DFT results

formula	system	theory	remark	height of the +3/+1 charge-state transition level above the valence band maximum of monoclinic HfO2 [eV]
V_O + H near the interface of m-HfO2(001) on amorphous SiO2	0.5 Å into the monoclinic HfO2 from interface 2	HISS	one site in one model; the passivant doesn't stay bonded at the defect; includes a wider rearrangement of the stack; its depth differs with its charge; the same calculation in HSE06 missed its lab check	3.15